Computed values

When a (100) film of HfTiO4 (about 12 Å thick (on the ordered crystal's own axes), with Te for the outermost O) is calculated with HSEsol, the CBM depth below vacuum is 4.20 eV.

We ran DFT-PBE on an isolated sheet of GaS3Sc in P3m1, No. 156 (1 layer) (remark: doubtful) and found that its CBM depth below vacuum is 5.92 eV.

We ran DFT-PBEsol on the (11-20) surface of CdZnS2 in R3m (5.9 Å film) and found that its CBM depth below vacuum is 3.91 eV.

Experiment gives O2Ti (rutile, P42/mnm) an electron affinity of 4 eV. When the (100) surface plane of O2Ti-II in Pbcn, No. 60 (11.3 Å film) is calculated with PBE0, the CBM depth below vacuum is 4.50 eV.

We ran DFT-PBE on the (100) surface plane of GaPRu2 in P2_1, No. 4 (4.7 Å film) and found that its CBM depth below vacuum is 4.61 eV.

When the (100) surface plane of ordered GaP0.4As0.6 in Imm2, No. 44 (7.9 Å film) is calculated with DFT (LDA), the CBM depth below vacuum is 4.32 eV.

As measured, S2Sn (P-3m1) has an electron affinity of 4.2 eV. When an isolated sheet of berndtite (S2Sn) in P-3m1, No. 164 (5 layers) is calculated with HSEsol, the CBM depth below vacuum is 5.11 eV.

When the (010) surface plane of Cl2Sr in Pnnm, No. 58 (13.3 Å film) is calculated with r2SCAN+D3(BJ), the CBM depth below vacuum is 2.09 eV.

We ran MS2 on the (11-20) surface plane of wurtzite Si0.5Ge0.5 (11.9 Å film, hydrogen-capped) and found that its CBM depth below vacuum is 3.19 eV.

When the (11-20) surface plane of ordered Ga0.5Al0.5N in R3m, No. 160 (7.8 Å film) is calculated with HSE06@PBE, the CBM depth below vacuum is 3.31 eV.

We ran DFT (LDA) on the (11-20) surface plane of wurtzite MgTe in P6_3mc, No. 186 (9.2 Å film) and found that its CBM depth below vacuum is 3.66 eV.

When an isolated sheet of ordered Sb2Se1.5S1.5 in Pmn2_1, No. 31 (2 layers) is calculated with HSE06@PBE, the CBM depth below vacuum is 4.08 eV.

When the (11-20) surface plane of GeSeSn2Te2 in P3m1, No. 156 (6.4 Å film) is calculated with WC, the CBM depth below vacuum is 4.16 eV.

When the (110) surface plane of rock-salt HNa (11.9 Å film) is calculated with DFT (LDA), the CBM depth below vacuum is 1.38 eV.

When an isolated sheet of ordered Hf0.5Zr0.5S2 in C2/m, No. 12 (2 layers) is calculated with DFT (LDA), the CBM depth below vacuum is 5.49 eV.

When the (110) surface plane of thortveitite-type As2Mg2O7 (10.3 Å film) is calculated with HSE06@PBE, the CBM depth below vacuum is 3.99 eV.